Computed values

According to r²SCAN, ordered Sr0.875Ca0.125TiO3 (space group Pm-3m, cubic) has a pressure derivative of the band gap of 11.9 meV/GPa, a calculated bandgap volume deformation potential α_V of -2.26 eV and a hydrostatic bulk modulus of 190 GPa.

According to r²SCAN, Sc2Cu2Zn3 (space group C2/m, monoclinic) has a ΔE_f of -0.32 eV per atom.

According to r²SCAN, LaPaV2O8 (space group I-4, tetragonal) has an electron effective mass m_n* (density of states) of 3.9 m₀, an effective conduction band density of states (300 K) of 1.9e+20 cm^-3, an energy of the next same-spin conduction band above the lowest conduction band of 0.08 eV, an absolute energy difference between the majority- and minority-spin conduction band edges of 0.08 eV, a hole mass of 5.1 m₀ and a hole DOS effective mass of 7.4 m₀.

According to r²SCAN, Tl2SrZnF6 (space group C2/m, monoclinic) has an energy offset between the first and second valence bands of 0.00 eV.

At the r²SCAN+rVV10 level, Sr3GaO (space group Pm-3m, cubic) shows a Ga 4s PDOS per atom integrated over occupied states of 1.6, a barycentre of the filled part of the Ga 4s band referenced to the Fermi energy of -5.40 eV, a Ga 4p PDOS per atom integrated over occupied states of 3.5, a barycentre of the filled part of the Ga 4p band referenced to the Fermi energy of -0.76 eV, an O 2p PDOS per atom integrated over occupied states of 5.4 and a barycentre of the filled part of the O 2p band referenced to the Fermi energy of -4.24 eV.

At the r²SCAN+rVV10 level, KAuPaTe4 (space group P2_1/m, monoclinic) shows a mean Bader basin volume V_Bader of K of 22.1 Å3, a mean Bader basin volume V_Bader of Au of 25.3 Å3, a mean Bader basin volume V_Bader of Pa of 22.0 Å3 and a mean Bader basin volume V_Bader of Te of 37.2 Å3.

At the r²SCAN+rVV10 level, RbAg2Br2Cl (space group P2_1/m, monoclinic) shows an energy offset between the first and second valence bands of 0.02 eV.

According to r²SCAN, Fe2Co5AlB2 (space group P4/mbm) has a mean Bader basin volume V_Bader of Fe of 10.3 Å3, a mean Bader basin volume V_Bader of Co of 12.0 Å3, a mean Bader basin volume V_Bader of Al of 5.0 Å3 and a mean Bader basin volume V_Bader of B of 7.2 Å3.

At the r²SCAN level, ordered Ti2Ga2.5Al0.5 (space group P4/m, tetragonal) shows an interband ε_2 at 3 eV of 17 and an interband ε_2 at 5 eV of 16.

According to r²SCAN, BaMg2F8 (space group C2/m) has an effective electron mass in the c direction of 3.6 m₀.

According to r²SCAN+rVV10, Tl2ZrBr4Cl2 (space group C2/m, monoclinic) has an electric field gradient (EFG) V_zz at bromine nuclei of 7.85 ×10²¹ V/m², an EFG asymmetry parameter η at the Br site of 0.64, an absolute value of eQV_zz/h at the bromine nucleus of 58.6 MHz, a highest pure quadrupole resonance frequency of bromine of 31.3 MHz, an electric field gradient (EFG) V_zz at chlorine nuclei of 3.21 ×10²¹ V/m² and an EFG asymmetry parameter η at the Cl site of 0.06.

At the r²SCAN level, Zr3Rh9Sn3Si2 (space group P-62m, hexagonal) shows an optical absorption per unit volume of a small spherical particle in water between 400 and 700 nm of 13 μm²/μm³ and an optical absorption per unit volume of a small spherical particle in water between 700 and 1350 nm of 4.7 μm²/μm³.

At the r²SCAN+U level, CaV(CO3)2 (space group R-3, rhombohedral) shows a total magnetic moment per atom of 0.30 μB/atom.

According to r²SCAN+SOC, NaCa2Br5 (space group Cmcm) has a spin splitting ΔE_VB of 0.00 meV, a k-linear spin-splitting coefficient of the valence band of 0.00 eV Å, a conduction-band spin splitting of 0.00 meV and a spin-splitting parameter α of the conduction band of 0.00 eV Å.

According to r²SCAN, Rb4KReO6 (space group C2/m, monoclinic) has an energy offset between the first and second valence bands of 0.00 eV.

At the r²SCAN+U level, MgMn(SeO4)2 (space group I-4m2) shows a pressure derivative of the band gap of -48.6 meV/GPa, a calculated bandgap volume deformation potential α_V of 4.23 eV, a calculated dE_g^dir/d ln V of 4.32 eV, a logarithmic volume derivative of the magnetic moment of 0.05 and a hydrostatic bulk modulus of 87.0 GPa.

According to r²SCAN, La2Ag3In4Ga (space group P-4m2) has a lightness (L*) of 78, a CIELAB a* of 1, a CIELAB b* of 2 and a CIELAB chroma of 2.

According to r²SCAN+U, LiMn3(HSeO3)6(SeO3)2 (space group R-3, rhombohedral) has a mean local plus induced spin moment per Mn atom of 4 μ_B.

According to r²SCAN, SrLaRhO4 (space group I4mm, tetragonal) has an absolute value of eQV_zz/h at the lanthanum nucleus of 56.8 MHz, a highest pure quadrupole resonance frequency of lanthanum of 12.2 MHz, an electric field gradient (EFG) V_zz at rhodium nuclei of 2.01 ×10²¹ V/m² and an EFG asymmetry parameter η at the Rh site of 0.00.

At the r²SCAN level, Ti3S4 (space group C2/m, monoclinic) shows a saturation magnetic polarisation J_s of 0.12 T and a Fermi-level spin polarization of 34 %.

According to r²SCAN, Y7CoS5 (space group Cmcm, orthorhombic) has a mean Bader basin volume V_Bader of Y of 17.3 Å3, a mean Bader basin volume V_Bader of Co of 36.6 Å3 and a mean Bader basin volume V_Bader of S of 26.8 Å3.

According to r²SCAN, LaSbO (space group C2/m, monoclinic) has a mean Bader basin volume V_Bader of La of 21.1 Å3, a mean Bader basin volume V_Bader of Sb of 35.4 Å3 and a mean Bader basin volume V_Bader of O of 14.9 Å3.

At the r²SCAN level, La4Ni3Ag (space group Pmm2) shows a mean Bader basin volume V_Bader of La of 24.7 Å3, a mean Bader basin volume V_Bader of Ni of 22.5 Å3 and a mean Bader basin volume V_Bader of Ag of 27.6 Å3.

At the r²SCAN+rVV10 level, Rb3La3NpSe8 (space group R-3m) shows a mean Bader basin volume V_Bader of Rb of 29.4 Å3, a mean Bader basin volume V_Bader of La of 22.5 Å3, a mean Bader basin volume V_Bader of Np of 20.6 Å3 and a mean Bader basin volume V_Bader of Se of 40.9 Å3.

At the r²SCAN level, La8Sn5Sb (space group I-4, tetragonal) shows an average volume per atom of 33.9 Å³ per atom.

At the r²SCAN level, Hf4In2CN (space group P-3m1, trigonal) shows an average volume per atom of 17.1 Å³ per atom.

According to r²SCAN, Ti6CoTe2 (space group P-62m, hexagonal) has an average Ti Bader charge of 0.98 e, an average Co Bader charge of -2.35 e and an average Te Bader charge of -1.76 e.

According to r²SCAN, KLu(SO4)2 (space group R-3, rhombohedral) has an average volume per atom of 14.2 Å³ per atom.

At the r²SCAN level, W3Al2GeSi3 (space group C2, monoclinic) shows a g(E_F) of 0.40 per eV per atom.

At the r²SCAN level, Fe2Ge (space group I4/mmm, tetragonal) shows a total magnetic moment per atom of 1.75 μB/atom.

According to r²SCAN, Pd3Cd2In2 (space group R-3m, rhombohedral) has a reflectivity (450 nm) of 39 %, a reflectivity (550 nm) of 67 %, a reflectivity (633 nm) of 81 % and a reflectivity (650 nm) of 83 %.

According to r²SCAN+rVV10, ordered Cs0.375Rb0.5Na0.125Br (space group R-3m, rhombohedral) has a shortest Na–Br bond length of 3.28 Å, a shortest Rb–Br bond length of 3.38 Å and a shortest Cs–Br bond length of 3.53 Å.